Calculated properties

## low-density amorphous InGaZnO4 (5.24 g/cm³), In atom (neighbours O at 2.07, 2.09, 2.20, 2.22 and 2.32 Å; nearest metal Zn at 2.82 Å; 5.71 Å from the defect) at an O vacancy holding one H (charge 0; as H on metal; the missing O was bonded to 1 In, 1 Ga and 1 Zn; nearest metals Zn at 2.1 Å, Ga at 2.2 Å, In at 2.3 Å, Zn at 2.8 Å and In at 3.0 Å)
r2SCAN meta-GGA results
remark: not checked against measurements; a learned potential made the glass; this method's Ga and In couplings were 30 to 70% too small in two measured radicals; the isotropic part lacks core polarization; this form is never the stable one in HSE06
¹¹⁵In hyperfine tensor average (A_xx + A_yy + A_zz)/3: 59.7 MHz
¹¹⁵In hyperfine interaction along the principal axis of weakest coupling: 59.2 MHz
principal hyperfine parameter A_ii of ¹¹⁵In (second largest in magnitude): 59.4 MHz
¹¹⁵In hyperfine interaction along the principal axis of strongest coupling: 60.5 MHz